At the WC level, the zinc cadmium selenide ZnCd3Se4 (Amm2, #38) (remark: doubtful: it includes the strain energy of another functional's geometry) shows a mixing energy relative to ZnSe and CdSe in the P42/mnm structure of 11.90 meV/atom.